Calculated properties

| Crystal | Space group | System | Functional | Remark | Specific surface energy [J/m²] |
|---|---|---|---|---|---|
| ordered SnS0.5Te0.5 | Pmc21 | (010) facet, 13.8 Å slab | HISS | doubtful: it includes the strain energy of another functional's geometry | 0.26 |
| MoRu3Si2 | P4/mmm | (101) facet, 11.0 Å slab | DFT-r2SCAN | - | 2.80 |